Crystal & Space group & System & Method & Remark & N(E) within ~0.4 eV of EF [states/eV per atom] \\
\hline
In3GaN3Sb & Cm & - & PBEsol & doubtful & 0.194 \\
TaNb3BC3 & Cm & - & N12 & - & 0.351 \\
TaVB4 & P6/mmm & superlattice with a 1 + 1 repeat & vdW-DF-cx & - & 0.393 \\
NbMo3 & Immm & - & r2SCAN+SOC & - & 0.515 \\